- ScZn<sub>2</sub>Al<sub>3</sub> (space group P6/mmm): PET-OMat-S (machine-learned potential) elastic constant C<sub>44</sub> 23.32 GPa, polycrystalline Poisson's ratio ν (Hill average) 0.325, v<sub>L</sub> (polycrystal) 5.328 km s⁻¹, polycrystalline transverse sound velocity 2.714 km s⁻¹, Debye temperature Θ<sub>D</sub> from the average sound velocity 348.3 K
- ScGa3N3As (space group P3m1): LDA density of electronic states g(E) within roughly 0.2 eV on either side of the Fermi level 0.066 states/eV per atom
- AgInAl<sub>3</sub> (space group I4mm): HSE06 highest zone-center phonon frequency of the computed cell 363.6 1/cm
- PbZn<sub>3</sub>Se<sub>3</sub>Te (space group R3m): r2SCAN E<sub>f</sub> -0.63 eV per atom